Task: estimate the HSE result for a Si dangling bond (backed by two O and one Si) with added CH3 near the interface of SiO2 on Si0.75Ge0.25(110) strained to Si (1.4 Å into the amorphous SiO2 from interface 1) (remark: one site in one model; the site was built around H, so may be tight; a lower structure may be missing; not checked against measurements).
Answer: passivation reaction energy (negative if exothermic) exchanging atoms with graphite and H2 molecules (Fermi level at mid-gap of Si0.75Ge0.25) -2.06 eV and passivation energy ΔE_pass with CH₄ as precursor and 1/2 H₂ as by-product (negative = exothermic), E_F at midgap of Si₀.₇₅Ge₀.₂₅ -0.69 eV